First-principles data

compound  system  functional  remark  isotropic ²⁹Si hyperfine coupling a [MHz]  axial ²⁹Si hyperfine coupling b (A∥ = a + 2b) [MHz]
c-Si  single vacancy next to a H interstitial defect, charge 0, spin 1/2, about Cs symmetry, nucleus: Si with 4 Si at 2.35 to 2.36 Å, 5.89 Å from the atom with the most spin  PBEsol on HSE06 geometries  the isotropic part lacks core polarization  -14.3  -1.81